Calculated properties

cubic ordered InP0.5As0.5(001) surface (P2_13, #198), 11.1 Å film
functional: r2SCAN
average nearest-neighbor distance ⟨dNN⟩: 2.539 angstrom
film thickness t from the outermost nuclear positions: 9.685 angstrom
shortest interatomic distance d_min: 2.476 angstrom

rhombohedral MnGa2S4 (R3m, #160), 2D sheet, 1 layer
functional: PBE+D3(BJ)
average nearest-neighbor distance ⟨dNN⟩: 2.311 angstrom
separation of the outermost nuclei along the surface normal: 9.186 angstrom
lattice constant a: 3.649 angstrom

SnGe3S2Se2 (Pm), sheet, 1 layer
functional: rVV10
average nearest-neighbor distance ⟨dNN⟩: 2.533 angstrom
separation of the outermost nuclei along the surface normal: 2.736 angstrom
lattice constant a: 4.363 angstrom
b lattice parameter: 7.939 angstrom

rhombohedral GeSb2Se2Te2 (R3m, #160), 2D sheet, 2 layers
functional: rev-vdW-DF2
average nearest-neighbor distance ⟨dNN⟩: 2.889 angstrom
separation of the outermost nuclei along the surface normal: 23.49 angstrom
average layer spacing d_avg: 13.02 angstrom

NaCl-type SrS(001) surface, 12.1 Å film
functional: PBE
average nearest-neighbor distance ⟨dNN⟩: 2.995 angstrom
film thickness t from the outermost nuclear positions: 9.105 angstrom
shortest interatomic distance d_min: 2.968 angstrom

Ag, slab model of the (001) surface, about 8 Å thick, with Pt for the outermost Ag
functional: PBEsol
average nearest-neighbor distance ⟨dNN⟩: 2.792 angstrom
separation of the outermost nuclei along the surface normal: 5.854 angstrom
separation between a replacement atom and the closest atom in the rest of the thin film: 2.792 angstrom

rhombohedral TiGePTe2 (R3m, #160), 2D sheet, 3 layers
functional: PBE+D3(BJ)
average nearest-neighbor distance ⟨dNN⟩: 2.652 angstrom
separation of the outermost nuclei along the surface normal: 26.74 angstrom
average layer spacing d_avg: 9.941 angstrom

cubic KF(001) surface (Fm-3m, #225), 13.6 Å film
functional: PBE
average nearest-neighbor distance ⟨dNN⟩: 2.689 angstrom
film thickness t from the outermost nuclear positions: 10.83 angstrom
shortest interatomic distance d_min: 2.678 angstrom